the Σ19 (331)[1-10] symmetric tilt grain boundary in fcc Ir (uniaxially strained along the GB normal at 0 K with no lateral relaxation, 28-site bicrystal, minimum width 2.7 Å, GB spacing 13 Å, kinetic-energy cutoff 450 eV, strain from the length of the clean bicrystal) was studied in r2SCAN, where its most-elongated Ir-Ir bond distance at the stress peak equals 3.38 Å, its largest inscribed-sphere radius at maximum stress, to the nearest nucleus equals 2.2 Å and its maximum transverse slip between neighbouring atoms at the ideal strength point equals 0.4 Å.